Simulation summary

An O atom (bonded to 1 In, 1 Ga and 1 Zn; 2.98 Å from the defect) at an O vacancy (charge +2; the missing O was bonded to 3 Ga and 1 Zn; nearest metals Ga at 2.1 Å, Zn at 2.3 Å, Ga at 2.4 Å, Ga at 2.4 Å and Ga at 3.1 Å) in reduced-density amorphous InGaZnO4 (ρ = 5.53 g cm⁻³) was studied in LAK on r2SCAN geometries (remark: such values missed their lab check; a learned potential made the glass), where its oxygen-17 quadrupolar coupling C_Q equals 5.34 MHz.